Simulation summary

With PBE+D3, we obtain for monoclinic Cd2SeTe (C2) an energy per atom referenced to the C222 atomic arrangement of 3.179 meV/atom.